DFT results

monoclinic PbCdSe2 in Cm, #8; LDA (remark: doubtful); energy of formation -0.35 eV per atom
hexagonal Mg2Y in P63/mmc, #194; PBEsol; energy of formation 0.03 eV per atom
tetragonal Ba3ZrTi2O9 in P4/mmm, #123; LAK (remark: doubtful: it includes the strain energy of another functional's geometry); energy of formation -3.50 eV per atom
trigonal In4SeS3 in P3m1, #156; PBE+D3(BJ); energy of formation -0.55 eV per atom
trigonal AgSbOS in P3m1, #156; PBE+D3(BJ) (remark: doubtful: it includes the strain energy of another functional's geometry); energy of formation -0.19 eV per atom
6H-ZnS in P63mc, started as P63mc (form 1); PBE+D3(BJ) (remark: doubtful: it includes the strain energy of another functional's geometry); energy of formation -0.88 eV per atom [experimental value: ZnS (sphalerite, F-43m): formation enthalpy -202.9 kJ/mol, or -1.051 eV/atom (298 K)]
Al2NP in P3m1; PBE; energy of formation -0.68 eV per atom
orthorhombic YScO3 in Pmm2, #25; PBE; energy of formation -3.28 eV per atom
hexagonal TaReSe4 in P-6m2, #187; optB88-vdW; energy of formation -0.47 eV per atom
rhombohedral Na2TaNbO6 in R3, #146; SevenNet-l3i5 (machine-learned potential); energy of formation -2.53 eV per atom
HfZrSi2O8 in I-4m2; SevenNet-l3i5 (machine-learned potential); energy of formation -3.14 eV per atom
monoclinic CdZn2STe2 in Cm, #8; LDA; energy of formation -0.51 eV per atom